First-principles data

intermediate of the gas-phase ligand exchange AlH(CH3CH(CH3)O)(CH3) + AlH3 → AlH2(CH3CH(CH3)O) + AlH2(CH3), singlet state, after bond formation but before bond cleavage / PW6B95-D3(BJ)//ωB97X-D3(BJ) (remark: not checked against measurements) / enthalpy at 298 K with respect to the infinitely separated reactants -109.2 kJ mol⁻¹